Computed values

Formula, Symmetry, Case, Method, Remark, Result
B5As2Sb3, R3m, -, PET-OMat-S (machine-learned potential), without LO-TO splitting, top zone-centre optical mode 669 cm^-1
Ge₃Si₈Sn, No. 156, +2.4% (0001) biaxial strain, DFT-PBEsol, -, mean atomic volume 22.6 Å3/atom
Ag₂FeGaTe₄, No. 82, using the Ag₂GaAlTe₄ cell parameters, BLYP, -, density of states within about 0.2 eV of the Fermi energy 0.590 states/eV per atom; spin polarization near EF -9.44 %; maximum local spin moment 3.124 Bohr magnetons
Nb3AsP2, Cm, Cm order with 25% unlike pairs, LAK, doubtful: it includes the strain energy of another functional's geometry, ΔHf -0.91 eV per atom